First-principles data

| Compound | Space group | Case | Method | Remark | Result |
|---|---|---|---|---|---|
| antiparallel bilayer of ZrSe2 on GaSe sliding from AbbA BaC to AbbA CbA stacking | - | stacking written from the bottom layer up, anion sites capitalized, lattice mismatch fully accommodated by strain | LDA | not checked against measurements; the LDA lacks long-range dispersion | interlayer binding energy (in AbbA CbA stacking) 12.63 meV/Å² |
| gaseous HfCpMe2⁺ | - | singlet, cation of: (cyclopentadienyl)dimethylhafnium | ωB97X-D3(BJ) | - | Hirshfeld charge on Hf 0.95 e; Hirshfeld charge of the cyclopentadienyl ligand 0.25 e; Hirshfeld charge per methyl ligand -0.10 e |
| Si-I | - | oxygen substitutional, charge state -1, 1 unpaired electron, off-center O, resembling a vacancy-interstitial pair | PBEsol (partly with r2SCAN force constants) + T-matrix | not checked against measurements; leaves out scattering by the defect's spin or reorientation; from a small supercell, whose images affect the defect strongly; rough, as an atom is too loosely held to be harmonic; sensitive to a small gap between the defect's levels | resonance frequency for phonon scattering 2.2 THz |
| a-InGaZnO4 at a low density of 5.24 g/cm³ | - | In atom (bonded to 5 O; to 6 O without the defect; 3.55 Å from the defect) at an O vacancy holding two H (charge 0; as two H on metals; the missing O was bonded to 2 Ga and 1 Zn; nearest metals Ga at 1.7 Å, Ga at 1.9 Å, Zn at 3.4 Å, In at 3.9 Å and Ga at 4.1 Å) | r²SCAN | such values missed their lab check, which had only other elements; a learned potential made the glass; the sign means little, as η is near 1 | QCC C_Q for In-115 -208 MHz; asymmetry parameter η of the electric field gradient tensor 0.93 |
| near-interface Si dangling bond with three C back-bonds at SiO2/4H-SiC(1-100) | - | 0.3 Å into the 4H-SiC from interface 2, total charge 0, reaction: Si• + H2 → Si-H + H | RPBE | one path at one site in one model; a doubtful saddle; no saddle lies above both ends; the same calculation in HSE06 missed its lab check | forward activation energy 0.92 eV |
| amorphous mixed oxide of indium, gallium and zinc in the atomic proportions 5:1:6 | - | O atom (bonded to 1 In, 1 Ga and 1 Zn; to 1 In, 1 Ga and 2 Zn without the defect; 3.69 Å from the defect) at interstitial H (charge -1; as a hydroxyl; nearest metals Zn at 2.3 Å, Zn at 2.4 Å, In at 2.7 Å, In at 2.7 Å and In at 3.1 Å) | r²SCAN | such values missed their lab check; a learned potential made the glass; metals trap two of the electrons, and in HSE06 such forms are almost never as stable as charge +1; includes a lasting rearrangement of the glass | ¹⁷O quadrupole coupling C_Q (eQV_zz/h) 3.51 MHz; asymmetry parameter η of the electric field gradient tensor 0.89 |
| SiCl4/α-quartz SiO2(0001) (9.7 F nm⁻²) | - | undissociated, 0.70 molecules/nm² | CCSD(T)-corrected RPA+rSE//r2SCAN+rVV10 | not checked against measurements | energy of adsorption, negative when adsorption is favorable -0.23 eV |
| S at the Σ17 (410)[001] symmetric tilt grain boundary in fcc Cu | - | segregant areal density 1.26 nm^-2 | PBEsol | the same calculation in r2SCAN missed its lab check | E_seg at the most stable site (reference: most stable site in bulk Cu, negative = bound) -0.94 eV |
| (110) ZnF2 surface | - | reaction Zn* + 2 F* + Zn(C2H5)2(g) → Zn vacancy + 2 ZnF(C2H5)(g) at a top Zn atom (originally bonded to 5 F), lateral cell area of 1.65 nm² | HSE06-D3(BJ)//r2SCAN+rVV10 | r2SCAN+rVV10 missed its lab check on which materials etch | total reaction energy per atom removed 3.03 eV |
| CH3C(C)CH3_ads on rhodium (111) | - | - | rev-vdW-DF2 | - | nearest-neighbour C_ads–Rh_surf distance 1.97 Å; maximum C–C bond distance in the adsorbate 1.51 Å |
| gaseous (ethyldimethylamine)trihydridoaluminium (AlH3(NEtMe2)) | - | Al atom (bonded to 3 H and N), isolated molecule | PBEsol ΔSCF on r2SCAN+rVV10 geometries | its lab check passed, but lacked some of these elements; its calibration, in a metal, may not carry over | Al 2p3/2 core-electron binding energy (CEBE) relative to vacuum after calibration to a single measured line 78.36 eV |
| SiGe oxide etching by acid hydrolysis with H3O⁺(aq) (cluster Ge(OH)3-OSi(OH)3, Ge-O bond broken) | - | 3 extra explicit H2O, [etchant] = 1 M, associative pathway | PBE0-D3(BJ)/SMD//B3LYP-D4 | this method missed its lab check; probably too high, as the hydronium must stay beside the bond | ΔG of the reactant complex vs. separated reactants (25 °C) 15.1 kJ/mol; ΔG(INT1, adduct) at 25 °C relative to separated reactants 44.0 kJ/mol; Gibbs free energy of the second intermediate (adduct) relative to the separated reactants at 25 °C 62.9 kJ/mol; free energy of the product complex with respect to the isolated reactants at 25 °C 31.2 kJ/mol |
| 2-atom Rh cluster on bare Si0.5Ge0.5(100), with buckled dimers (p(2×2)) | - | lowest-energy isomer located, incl. any surface reaction | r2SCAN+rVV10 | an atom lies within the surface; it reacts with the surface, and a lower structure may well be missing | shortest Rh-Rh distance in the cluster 2.95 Å; shortest bond length to surface Si 2.28 Å; cluster net spin magnetic moment from Hirshfeld analysis 0.0 μB; E_adh (vs. isolated cluster at its as-adsorbed geometry, positive if bound) 9.24 eV |
| wurtzite AlN | P63mc | erbium replacing aluminum, defect charge q = 0, orientation-averaged | PBEsol (partly with r2SCAN force constants) + T-matrix and Boltzmann transport | the same calculation in r2SCAN missed its lab check | threshold defect concentration (10% decrease in lattice thermal conductivity κ_lat, 300 K) 1.4e+18 per cm³; threshold defect concentration (50% decrease in lattice thermal conductivity κ_lat, 300 K) 3.9e+19 per cm³ |
| the gas-phase dissociative electron attachment e⁻ + SnH2(OMe)2 → SnH2(OMe)⁻ + OCH3 | - | - | B2GP-PLYP-D3(BJ)//ωB97X-D3(BJ) | not checked against measurements | thermochemical onset at 0 K 1.22 eV |
| 4H-SiC | P63mc | interstitial Mo, net spin 3 μB at charge +3 and 2 μB at charge +2 | DD-r2SCAN + one-dimensional multiphonon theory with HSE06 coupling | the spin is unsure; the repulsion is overstated; such values missed their lab check badly, and real capture can be far faster | σp (direct multiphonon, 300 K, q = +2) 1.3e-20 cm² |
| pristine W(110) | - | MoCl5 adsorbed on a full inhibitor layer of 1-hexene (bound by BuCHCH2 → C6H11* + ½ H2; 3.4 per nm²), less one molecule per cell,, lateral cell area: 1.48 nm² | transition-state theory on optB88-vdW//r2SCAN+rVV10 | not checked against measurements; with estimated vibrations | Arrhenius Ea for molecular desorption at 400 °C 2.35 eV; base-10 logarithm of the rate constant for desorption of the intact molecule in s⁻¹ at 250 °C -4.0; base-10 logarithm of the rate constant for desorption of the intact molecule in s⁻¹ at 400 °C 1.0; base-10 logarithm of the rate constant for desorption of the intact molecule in s⁻¹ at 550 °C 4.2 |
| bare C54-TiSi2(001) | - | reaction HfCl4 → HfCl3* + Cl*, 1.57 nm² cell, gas at 10 Pa | transition-state theory on rev-vdW-DF2//r2SCAN+rVV10 | this method missed its lab check on sticking probabilities; an unconfirmed saddle; other bonds change too; the product is barely a minimum; the saddle may be that of another motion; the slab has a lower form; with estimated vibrations | log10 of the reverse rate constant in s⁻¹ at 250 °C 12.6 |
| the gas-phase dissociative ionization e⁻ + GaH(OH) → GaH⁺ + OH + 2 e⁻ | - | - | PBE0-D3(BJ)//ωB97X-D3(BJ) | not checked against measurements | thermochemical onset at 0 K 11.27 eV |
| binding of the HO2⁻ anion to [Al(HO2)(H2O)5]²⁺ yielding [Al(HO2)2(H2O)4]⁺ + H2O in water | - | ligand, in any protonation state: peroxide | ωB97M-V/C-PCM//B3LYP-D4 with no outer waters | the same calculation in ωB97M-V/SMD missed its lab check | log10 of the stability constant at 25 °C 25.9 |
| [Ta(C4H5NO4)(OH)3] in aqueous solution | - | distorted octahedral, singlet, ligand bound by 1 amine N and 2 carboxyl O; ligand, in any protonation state: iminodiacetate | B3LYP-D4/C-PCM with no outer waters | - | O–H distance for the bond involving the most positive hydrogen atom 0.968 Å; ZPE correction 365.8 kJ/mol; number of atoms coordinated to Ta 6 |
| amorphous mixed oxide of indium, gallium and zinc in the atomic proportions 4:2:3 | - | Ga atom (neighbours O at 1.80, 1.84 and 1.93 Å; H at 1.58 Å; nearest metal Zn at 2.95 Å; 1.58 Å from the defect) at an O vacancy holding one H (charge +1; as H on metal; the missing O was bonded to 1 In, 1 Ga and 2 Zn; nearest metals Ga at 1.7 Å, Zn at 2.1 Å, In at 2.5 Å, Zn at 2.8 Å and Zn at 3.5 Å) | r²SCAN | such values missed their lab check; a learned potential made the glass | gallium-71 quadrupolar coupling C_Q 22.8 MHz; asymmetry parameter η of the electric field gradient tensor 0.39 |
| GaN in the flat-layer P6_3/mmc-type hexagonal structure (planarity imposed), with Ca on 8.33% and Hf on 8.33% of cation sites | - | 0 GPa, Ga40Ca4Hf4N48 quasirandom supercell, single configuration | r2SCAN+rVV10 | - | ECN of N 3.7; average bond length of N 1.990 Å |
| bixbyite In2O3 | Ia-3 | Cd on In's site, in its lowest form at each charge | HSE06 | not checked against measurements | relaxation volume at charge -1, Fermi level at the top of the valence band 4.3 Å^3; relaxation volume (charge state -1, electron reservoir at the CBM) -1.6 Å^3; minimum dE_f/dε over defect orientations for biaxial tensile strain in the (001) plane, q = -1, EF at the VBM -50 meV/%; (dE_f/dε_∥)_max over orientations, (001) biaxial strain, tension positive, q = -1, EF = E_VBM -41 meV/%; dE_f/dε for uniaxial stress ∥ [110] (ε > 0 in tension, q = -1, EF = E_VBM, min. over orientations) -23 meV/%; max ∂E_form/∂ε for [110] uniaxial stress, tension positive, maximum taken over orientations, charge state q = -1, εF = VBM -5 meV/% |
| a-In-Ga-O (cation ratio In:Ga = 1:1) | - | O atom (bonded to 1 In and 2 Ga at 1.91 to 2.16 Å), quenched sample no. 3, free of defects | LAK on r2SCAN geometries | such values missed their lab check; a learned potential made the glass | ¹⁷O quadrupole coupling C_Q (eQV_zz/h) 3.34 MHz |
| Co substituting for Al at the Σ3 (112)[1-10] symmetric tilt grain boundary in CsCl-type RuAl | - | 2.29 solute atoms per nm² | r2SCAN + Landauer transport | this method missed its lab check on pure metals' clean boundaries; what a magnetic solute adds depends strongly on the functional; the functionals differ on the solute's moment; may not be converged | specific resistance for spin-up electrons 1.76 fΩ m²; spin-down RA product 1.97 fΩ m² |
| (0001)-oriented wurtzite AlN between shorted (110)-oriented molybdenum electrodes | - | 8 cation planes thick, bcc Mo strained to fit the film, abrupt single-domain model, at the interface that the polarization points toward | r2SCAN+rVV10 | not checked against measurements | areal density of Al(film)–Mo(electrode) contacts 21.6 per nm²; shortest Al(film)–Mo(electrode) distance 2.74 Å; average length of interfacial contacts between Al atoms of the film and Mo atoms of the electrode 2.94 Å |
| sapphire (Al2O3) | - | germanium replacing aluminum paired with hydrogen in an interstitial position, charge -1, spin 1/2, about C3 symmetry, nucleus: Al with 6 O at 1.90 to 1.93 Å, 2.99 Å from the atom with the most spin | DD-PBE0 on HSE06 geometries | the isotropic part lacks core polarization | isotropic component of the aluminum-27 hyperfine interaction -3.88 MHz; ²⁷Al anisotropic hyperfine constant b (A∥ = a + 2b) 0.74 MHz |
| Ru | P63/mmc | (1 1 -2 14) surface, unreconstructed, vicinal to (0001) | RPBE on rescaled PBEsol geometries | not checked against measurements | electron work function 4.51 eV |
| Pca2₁ Hf0.5Zr0.5O2 with an uncompensated oxygen-vacancy concentration of 1.56% of the O sublattice | - | (001) film with εxx = εyy = -2% in the film plane, one Hf16Zr16O63 SQS supercell, all polar units switched together via the tetragonal phase | LDA | not checked against measurements | activation barrier for ferroelectric switching 54.6 meV per formula unit; energy offset of the reversed-polarization state from the starting state, without dopant migration -0.2 meV per formula unit; switched charge density along c divided by two (Ps) 62.8 μC cm⁻² |
| amorphous In-Ga-Zn oxide (In:Ga:Zn = 1:2:1) | - | H atom (neighbours Ga at 1.65 Å (which has 4 O), In at 2.13 Å (5 O), In at 2.44 Å (5 O); nearest O at 2.39 and 2.41 Å) at interstitial H (charge -1; as H on metal; nearest metals Ga at 1.7 Å, In at 2.1 Å, In at 2.4 Å, Zn at 2.8 Å and In at 3.0 Å) | LAK on r2SCAN geometries | such values missed their lab check, which had only other elements; a learned potential made the glass; usually not the lowest form at this charge; includes a lasting rearrangement of the glass | quadrupolar coupling C_Q(²H) 0.042 MHz; asymmetry parameter η of the electric field gradient tensor 0.84 |
| CH substituting for S in freestanding monolayer 2H-WS2 | - | - | HSE06 | such values missed their lab check | trap level Et − Ev (−/0) 0.58 eV; trap depth Ec − Et (−/0) 1.78 eV; absolute (0/-1) transition level (vacuum level = 0) -5.54 eV |